r2SCAN predicts that NiCoTi4 in F-43m has a C44 of 37.1 GPa.
r2SCAN gives NiCuSe2 in P-1 a C25 of -3.3 GPa and a C36 of -3.2 GPa.
r2SCAN predicts that InAg2F6 in P2_1/c has a C46 of -1.9 GPa.
r2SCAN gives Sn3Pd4YSr2 in P-4m2 a C44 of 7.8 GPa.
r2SCAN predicts that Pt2V4CN in P-3m1 has a C14 of -1.3 GPa.
r2SCAN predicts that In2Ir5B4 in Cm has a C55 of 35.0 GPa, a C15 of 9.3 GPa and a C25 of -22.2 GPa.
r2SCAN predicts that Co3In4 in R-3m has a C12 of 56.7 GPa.
r2SCAN gives Nb9Te8 in P1 a C12 of 17.6 GPa and a C23 of 28.6 GPa.
r2SCAN gives GaV in P4/mmm a C66 of 22.0 GPa.
r2SCAN gives Ba2Ag4Ga3Ge in P-4m2 a C12 of 23.7 GPa and a C44 of 13.4 GPa.
r2SCAN predicts that RuTi3Se6 in R-3 has a C12 of 29.2 GPa and a C14 of -1.6 GPa.
r2SCAN predicts that VHfAs in Pnma has a C13 of 36.9 GPa.
r2SCAN gives Ir3Rh3Mg2B4 in Pm a C33 of 356 GPa.
r2SCAN gives Ca6MgGa5 in Cmmm a C44 of 16.7 GPa.
r2SCAN+rVV10 gives As4Te3 in R-3m a C44 of 23.7 GPa and a C14 of -12.9 GPa.
r2SCAN+rVV10 gives VSnTe4 in C2/m a C25 of -0.7 GPa.